Calculated properties

With RPBE, we obtain for diffusion of the pair of substitutional Ti and a vacancy on Al sites along the Σ3 (112)[11̄0] symmetric tilt grain boundary in CsCl-type RhAl (remark: not checked against measurements) a segregation energy relative to the same defect in bulk RhAl (negative = favourable) of 0.01 eV.